Task: estimate the LAK on r2SCAN geometries result for an O atom (bonded to 1 In, 1 Ga and 1 Zn; 2.81 Å from the defect) at an O vacancy holding two H (charge 0; as two H on metals; the missing O was bonded to 1 In, 1 Ga and 1 Zn; nearest metals Ga at 1.7 Å, Zn at 1.8 Å, In at 2.7 Å, Zn at 2.8 Å and In at 3.5 Å) in amorphous InGaZnO4 of low density (5.24 g/cm³) (remark: such values missed their lab check; a learned potential made the glass).
Answer: C_Q(¹⁷O) 4.29 MHz